amorphous Ga-Zn-O with Ga:Zn = 1:5, Zn atom (bonded to 4 O; 2.48 Å from the defect) at interstitial H (charge +1; as a hydroxyl; nearest metals Ga at 2.4 Å, Zn at 2.4 Å, Zn at 2.5 Å, Ga at 2.6 Å and Zn at 2.7 Å) by r²SCAN (remark: such values missed their lab check; a learned potential made the glass) → quadrupole coupling C_Q of ⁶⁷Zn -20.2 MHz, field-gradient asymmetry η 0.71